pristine molybdenum (110) substrate, C atom (in C5H5Ru; bonded to H, 2 C and Ru; one of 5 alike) of the adsorbed product of the step RuCp2 → Ru(C5H5)* + C5H5*, coverage 0.89 per nm² by r2SCAN ΔSCF on r2SCAN+rVV10 geometries (remark: its lab check passed, but had no case like this; the product may have lower forms) -> C 1s core-electron binding energy (CEBE) from EF on a scale anchored to one measured line 284.45 eV
the transition state of the gas-phase reaction HfCpCl3 + SiH(OSiH3)3 → HfHCpCl2 + SiCl(OSiH3)3, singlet path; second reactant: a molecular model of a hydride; surface modeled: silica by ωB97X-D3(BJ) (remark: another of the model's groups binds in the highest saddle, which may lie too low) -> absolute value of the imaginary frequency 72 1/cm, additional inter-reactant Hf–Si bond distance 2.85 Å, MBO of the extra Hf–Si bond between the two reactants 0.23, additional inter-reactant Hf–O bond distance 2.29 Å, MBO of the extra Hf–O bond between the two reactants 0.31, Σq_Hirshfeld (atoms of reactant 1) 0.05 e
bixbyite In₂O₃, Ca on the In site, C2-symmetric In site, charge -1, no free-carrier scattering by HSE06 (partly with r2SCAN force constants) + T-matrix and Boltzmann transport (remark: the same calculation in r2SCAN missed its lab check on dopants that give free carriers; the defect's scattering is probably a little low) -> number density of defects degrading the 300 K lattice thermal conductivity by 10% 3.1e+20 cm⁻³
the reaction Ni(cyclo[C(CHCH3)CHCHCHCH])* → Ni* + cyclo[C(CHCH3)CHCHCHCH]* on Al/Ni-terminated NiAl(110) by harmonic transition-state theory on optB88-vdW//rev-vdW-DF2 (remark: the same calculation in rev-vdW-DF2 missed its lab check on barriers; DFT didn't follow the whole path) -> log10(kf/s⁻¹) at 200 °C -1.8, log10(kf/s⁻¹) at 300 °C 0.8, log10(kf/s⁻¹) at 400 °C 2.6, log10(k_rev/s⁻¹) at 300 °C, per site at unit coverages 10.0
the gas-phase dissociative ionization e⁻ + PGMEA → CH3OCH2C(CH3)OC(O)CH3⁺ + H + 2 e⁻, parent molecule: 1-methoxy-2-propyl acetate by ωB97M-V//ωB97X-D3(BJ) -> 0 K thermochemical limit for the reaction 10.27 eV
(Ca, Si)-codoped w-AlN with Ca on 16.7% and Si on 16.7% of cation sites, (0001) film at -1% biaxial strain, one quasi-random Al32Ca8Si8N48 cell by PBEsol (remark: the same calculation in r2SCAN+rVV10 missed its lab check; functionals disagree widely) -> square of the thickness-mode electromechanical coupling factor kt 3.2 %
gas-phase dissociative ionization e⁻ + N2 → N⁺ + N + 2 e⁻, parent molecule: nitrogen by B2GP-PLYP-D3(BJ)//ωB97X-D3(BJ) (remark: this method's mean absolute error is over its lab check's limit) -> 0 K thermochemical limit for the reaction 24.12 eV
transition state of the gas-phase reaction Si(CH3)3(N(CH3)2) + Si(NH2)4 → Si(CH3)3(NH2) + Si(NH2)3(N(CH3)2), singlet path, step 2 of 2; second reactant: a molecular model of an amino group; surface modeled: silicon nitride by ωB97X-D3(BJ) -> absolute value of the imaginary frequency 70 1/cm, Σq_Hirshfeld (atoms of reactant 1) 0.02 e
alpha-MoTe₂, Cl at an interstitial site by r2SCAN+rVV10 with HSE06 band edges (remark: a lower state may be missing) -> q_max (stable charge states) 1 e, lowest stable defect charge state -1 e
α-quartz SiO₂, S on the O site adjacent to Ga on the Si site, charge -1, atom: S with 1 Si at 2.04 Å and 1 Ga at 2.20 Å, part of the defect by PBEsol ΔSCF on r2SCAN geometries (remark: such values missed their lab check, which had only other elements) -> S 2p BE shift referenced to the sulfur-on-oxygen defect with charge 0 -1.45 eV
the reaction C2H6* → C2H5* + H* on Ir(111) by harmonic transition-state theory on RPBE//rev-vdW-DF2 (remark: the reactant is unbound in this method, so this means little) -> log10(kf/s⁻¹) at 200 °C 4.2, log10(kf/s⁻¹) at 300 °C 5.5, log10(kf/s⁻¹) at 400 °C 6.4
near-surface diffusion of atomic O into the W(110) slab, 1.8 O atoms/nm², from its most stable site on the surface to that 2.15 to 4.3 Å deep by RPBE + harmonic transition-state theory on rescaled rev-vdW-DF2 geometries and vibrations -> log10 k (k in s⁻¹) at 200 °C -46.5, log10 k (k in s⁻¹) at 300 °C -36.2, log10 k (k in s⁻¹) at 400 °C -28.9